Relaxed structures from a DFT study of these cases:
- a 2-atom Nb cluster on Si(111), with one H on each top Si atom
- a single Nb adatom on Si(111), with one H on each top Si atom
- a 3-atom Nb cluster on Si(111), with one H on each top Si atom

They can include metastable forms and reference structures, such as a clean host or a free molecule. Learned potentials proposed many of the starting structures, and made any amorphous part.

A slab (H18NbSi54, net moment 1 μB), relaxed in r2SCAN+rVV10 with the first 27 atoms held:
73
Lattice="11.531 0 0 -5.7655 9.9861 0 0 0 28.5" pbc="T T F"
H 1.922 1.11 2
H 5.766 1.11 2
H 9.609 1.11 2
H 0 4.438 2
H 3.844 4.438 2
H 7.687 4.438 2
H -1.922 7.767 2
H 1.922 7.767 2
H 5.766 7.767 2
Si 1.922 1.11 3.496
Si 5.766 1.11 3.496
Si 9.609 1.11 3.496
Si 0 4.438 3.496
Si 3.844 4.438 3.496
Si 7.687 4.438 3.496
Si -1.922 7.767 3.496
Si 1.922 7.767 3.496
Si 5.766 7.767 3.496
Si 0 0 4.28
Si 3.844 0 4.28
Si 7.687 0 4.28
Si -1.922 3.329 4.28
Si 1.922 3.329 4.28
Si 5.766 3.329 4.28
Si -3.844 6.657 4.28
Si 0 6.657 4.28
Si 3.844 6.657 4.28
Si 0 0.013 6.615
Si 3.848 0.004 6.627
Si 7.684 0.004 6.627
Si -1.916 3.326 6.632
Si 1.917 3.326 6.632
Si 5.766 3.325 6.642
Si -3.842 6.653 6.628
Si 0 6.659 6.632
Si 3.843 6.654 6.628
Si 0 2.217 7.43
Si 3.836 2.219 7.429
Si 7.696 2.219 7.43
Si -1.92 5.546 7.416
Si 1.922 5.546 7.416
Si 5.766 5.551 7.428
Si -3.85 8.88 7.374
Si 0 8.878 7.42
Si 3.85 8.88 7.375
Si -3.805 8.922 9.694
Si 3.807 8.922 9.695
Si 0.001 2.208 9.769
Si 3.856 2.223 9.792
Si 7.679 2.222 9.792
Si 5.767 5.492 9.799
Si -1.91 5.553 9.767
Si 1.912 5.553 9.767
Si 0.001 8.874 9.776
Si 5.767 7.742 10.38
Si 0.001 4.423 10.531
Si -1.935 7.774 10.522
Si 1.937 7.774 10.522
Si 5.767 1.098 10.557
Si 3.815 4.44 10.559
Si 7.718 4.438 10.559
Si 1.968 1.141 10.65
Si 9.565 1.14 10.653
Nb 5.768 9.928 11.476
H 0.001 4.435 12.027
H -1.967 7.787 12.016
H 1.968 7.786 12.016
H 5.777 8.048 12.047
H 5.767 1.098 12.051
H 3.82 4.444 12.054
H 7.713 4.442 12.054
H 0.025 0.773 13.194
H -5.714 9.925 13.387

A slab (H18NbSi54, net moment 1 μB), relaxed in r2SCAN+rVV10 with the first 27 atoms held:
73
Lattice="11.531 0 0 -5.7655 9.9861 0 0 0 28.5" pbc="T T F"
H 1.922 1.11 2
H 5.766 1.11 2
H 9.609 1.11 2
H 0 4.438 2
H 3.844 4.438 2
H 7.687 4.438 2
H -1.922 7.767 2
H 1.922 7.767 2
H 5.766 7.767 2
Si 1.922 1.11 3.496
Si 5.766 1.11 3.496
Si 9.609 1.11 3.496
Si 0 4.438 3.496
Si 3.844 4.438 3.496
Si 7.687 4.438 3.496
Si -1.922 7.767 3.496
Si 1.922 7.767 3.496
Si 5.766 7.767 3.496
Si 0 0 4.28
Si 3.844 0 4.28
Si 7.687 0 4.28
Si -1.922 3.329 4.28
Si 1.922 3.329 4.28
Si 5.766 3.329 4.28
Si -3.844 6.657 4.28
Si 0 6.657 4.28
Si 3.844 6.657 4.28
Si 0.002 0 6.633
Si 3.844 0.003 6.626
Si 7.689 0.002 6.638
Si -1.921 3.331 6.629
Si 1.921 3.33 6.632
Si 5.763 3.326 6.626
Si -3.839 6.654 6.614
Si -0.001 6.657 6.628
Si 3.845 6.657 6.632
Si -0.002 2.22 7.42
Si 3.842 2.22 7.42
Si 7.687 2.227 7.418
Si 5.776 5.547 7.392
Si -1.927 5.552 7.406
Si 1.921 5.551 7.419
Si -3.838 8.866 7.391
Si -0.005 8.875 7.415
Si 3.848 8.875 7.428
Si 5.787 5.548 9.722
Si -1.948 5.564 9.736
Si -3.834 8.865 9.72
Si 0 2.237 9.773
Si 3.831 2.229 9.775
Si 7.678 2.209 9.777
Si 1.912 5.543 9.772
Si 0.005 8.892 9.773
Si 3.803 8.904 9.795
Si 1.912 1.093 10.522
Si 5.747 1.12 10.546
Si -0.031 4.463 10.532
Si 3.858 4.459 10.522
Si 5.718 7.796 10.5
Si 9.613 1.136 10.553
Si 7.679 4.379 10.645
Si -1.875 7.808 10.638
Si 1.904 7.755 10.552
Nb -3.843 6.662 11.539
H 1.912 1.067 12.017
H 5.757 1.112 12.04
H 9.608 1.134 12.048
H -0.037 4.466 12.026
H 3.875 4.47 12.017
H 1.898 7.762 12.047
H -2.891 6.103 12.946
H 6.604 7.33 13.05
H 7.25 6.947 13.403

A slab (H18NbSi54, net moment 1 μB), relaxed in PBEsol with the first 27 atoms held:
73
Lattice="11.531 0 0 -5.7655 9.9861 0 0 0 28.5" pbc="T T F"
H 1.922 1.11 2
H 5.766 1.11 2
H 9.609 1.11 2
H 0 4.438 2
H 3.844 4.438 2
H 7.687 4.438 2
H -1.922 7.767 2
H 1.922 7.767 2
H 5.766 7.767 2
Si 1.922 1.11 3.496
Si 5.766 1.11 3.496
Si 9.609 1.11 3.496
Si 0 4.438 3.496
Si 3.844 4.438 3.496
Si 7.687 4.438 3.496
Si -1.922 7.767 3.496
Si 1.922 7.767 3.496
Si 5.766 7.767 3.496
Si 0 0 4.28
Si 3.844 0 4.28
Si 7.687 0 4.28
Si -1.922 3.329 4.28
Si 1.922 3.329 4.28
Si 5.766 3.329 4.28
Si -3.844 6.657 4.28
Si 0 6.657 4.28
Si 3.844 6.657 4.28
Si 0.003 0 6.63
Si 3.844 0.005 6.622
Si 7.689 -0.001 6.635
Si -1.919 3.331 6.625
Si 1.921 3.33 6.629
Si 5.761 3.326 6.622
Si -3.836 6.653 6.612
Si 0 6.654 6.625
Si 3.846 6.655 6.63
Si -0.002 2.219 7.414
Si 3.841 2.221 7.416
Si 7.687 2.227 7.404
Si -1.925 5.55 7.403
Si 1.921 5.55 7.414
Si 5.779 5.547 7.386
Si -3.836 8.866 7.385
Si -0.007 8.873 7.404
Si 3.85 8.873 7.422
Si 5.787 5.549 9.712
Si -1.949 5.564 9.732
Si -3.833 8.857 9.712
Si 0.001 2.236 9.764
Si 3.824 2.231 9.768
Si 7.673 2.209 9.758
Si 1.908 5.539 9.765
Si 0.002 8.895 9.758
Si 3.788 8.909 9.785
Si 1.909 1.085 10.511
Si 5.741 1.124 10.533
Si 9.61 1.142 10.539
Si -0.037 4.46 10.525
Si 3.859 4.462 10.511
Si 1.894 7.75 10.54
Si 5.705 7.802 10.484
Si 7.676 4.37 10.649
Si -1.868 7.81 10.648
Nb 7.681 6.661 11.466
H 1.909 1.065 12.018
H 5.759 1.114 12.039
H 9.596 1.142 12.045
H -0.039 4.461 12.031
H 3.875 4.472 12.018
H 1.887 7.763 12.046
H -2.878 6.099 12.861
H 6.597 7.302 12.947
H 7.277 6.905 13.312

A slab (H18NbSi54, net moment 1 μB), relaxed in rev-vdW-DF2 with the first 27 atoms held:
73
Lattice="11.531 0 0 -5.7655 9.9861 0 0 0 28.5" pbc="T T F"
H 1.922 1.11 2
H 5.766 1.11 2
H 9.609 1.11 2
H 0 4.438 2
H 3.844 4.438 2
H 7.687 4.438 2
H -1.922 7.767 2
H 1.922 7.767 2
H 5.766 7.767 2
Si 1.922 1.11 3.496
Si 5.766 1.11 3.496
Si 9.609 1.11 3.496
Si 0 4.438 3.496
Si 3.844 4.438 3.496
Si 7.687 4.438 3.496
Si -1.922 7.767 3.496
Si 1.922 7.767 3.496
Si 5.766 7.767 3.496
Si 0 0 4.28
Si 3.844 0 4.28
Si 7.687 0 4.28
Si -1.922 3.329 4.28
Si 1.922 3.329 4.28
Si 5.766 3.329 4.28
Si -3.844 6.657 4.28
Si 0 6.657 4.28
Si 3.844 6.657 4.28
Si 0.003 0 6.641
Si 3.845 0.005 6.634
Si 7.688 -0.001 6.643
Si -1.92 3.332 6.637
Si 1.921 3.33 6.64
Si 5.762 3.326 6.634
Si -3.838 6.654 6.622
Si -0.002 6.654 6.637
Si 3.846 6.655 6.642
Si -0.002 2.22 7.436
Si 3.841 2.221 7.439
Si 7.687 2.225 7.428
Si 1.92 5.55 7.436
Si 5.78 5.547 7.41
Si -1.929 5.552 7.427
Si -3.836 8.866 7.409
Si -0.005 8.873 7.428
Si 3.848 8.874 7.441
Si 5.788 5.548 9.748
Si -3.832 8.856 9.746
Si 0 2.235 9.796
Si 3.826 2.229 9.801
Si 7.676 2.208 9.791
Si 1.907 5.54 9.796
Si -1.955 5.567 9.767
Si 0.004 8.894 9.79
Si 3.793 8.906 9.813
Si 5.707 7.801 10.538
Si 1.909 1.086 10.553
Si 5.744 1.123 10.575
Si 9.611 1.138 10.581
Si -0.04 4.46 10.566
Si 3.857 4.461 10.554
Si 1.898 7.752 10.581
Si 7.675 4.367 10.701
Si -1.866 7.812 10.698
Nb 7.684 6.66 11.568
H 1.907 1.067 12.059
H 5.76 1.114 12.08
H 9.6 1.137 12.086
H -0.038 4.46 12.071
H 3.873 4.472 12.059
H 1.893 7.763 12.085
H -2.874 6.093 12.974
H 6.589 7.321 13.088
H 7.24 6.938 13.442
